Crystal	Space group	Case	Functional	Remark	Result
orthorhombic MoRh2	Cmcm, no. 63	-	HISS	-	N(E) within ~0.2 eV of EF 0.572 states/eV per atom
hexagonal MoS2	P6_3mc, no. 186	-	optB86b-vdW	-	N(E) within ~0.2 eV of EF 0.434 states/eV per atom
TaNb2Cr2Mo	Cmmm	+1.2% biaxial strain in the (010) plane	TM	-	N(E) within ~0.2 eV of EF 0.814 states/eV per atom; strain energy 4.415 meV/atom; direction-averaged in-plane stress σip (positive for tension) 3.951 GPa
hexagonal As2BTi6	P-62m, no. 189	using the Ti6BP2 cell parameters	OFR2	-	N(E) within ~0.2 eV of EF 0.362 states/eV per atom
tetragonal BaO4PtTl2	I-4m2, no. 119	-	AM05	-	N(E) within ~0.2 eV of EF 1.183 states/eV per atom
tetragonal Ag5ScSi	P4/mmm, no. 123	-	hybrid DFT (HSE06)	-	N(E) within ~0.2 eV of EF 0.377 states/eV per atom
Co6N	P-31m	-	DFT-LDA	-	N(E) within ~0.2 eV of EF 1.276 states/eV per atom; spin polarization ratio near the Fermi energy -50.30 %; maximum site-projected spin moment 1.126 μB
tetragonal NiTi2V	P4/mmm, no. 123	-	r2SCAN+rVV10	-	N(E) within ~0.2 eV of EF 1.074 states/eV per atom; Fermi velocity averaged over the Fermi surface 3.183 10⁵ m/s
orthorhombic RhRu7	Fmm2, no. 42	-	TM	-	N(E) within ~0.2 eV of EF 0.824 states/eV per atom
orthorhombic N4Nb2RuTi	Pmm2, no. 25	-	rVV10	-	N(E) within ~0.2 eV of EF 0.402 states/eV per atom
tetragonal CrMn2Pt	P4/mmm, no. 123	-	DFT-LDA	doubtful	N(E) within ~0.2 eV of EF 0.934 states/eV per atom; Fermi velocity averaged over the Fermi surface 3.420 10⁵ m/s; spin polarization ratio near the Fermi energy -21.62 %; maximum site-projected spin moment 1.409 μB
Si3C	P-4m2	-0.8% biaxial strain in the (001) plane	GFN1-xTB (tight binding)	-	N(E) within ~0.2 eV of EF 0.167 states/eV per atom; Fermi velocity averaged over the Fermi surface 2.719 10⁵ m/s; strain energy 1.361 meV/atom; direction-averaged in-plane stress σip (positive for tension) -1.657 GPa
tetragonal ordered Ta1.5Nb0.5W	P4/mmm, no. 123	-	DFT-LDA	-	N(E) within ~0.2 eV of EF 0.953 states/eV per atom
orthorhombic HfPt4W	Pmmm, no. 47	-	hybrid DFT (HSE06)	-	N(E) within ~0.2 eV of EF 0.368 states/eV per atom
tetragonal AlGeTa4	I422, no. 97	-	rev-vdW-DF2	-	N(E) within ~0.2 eV of EF 0.617 states/eV per atom
BaCaAuAg	F-43m	-	WC	-	N(E) within ~0.2 eV of EF 0.688 states/eV per atom; Fermi velocity averaged over the Fermi surface 5.044 10⁵ m/s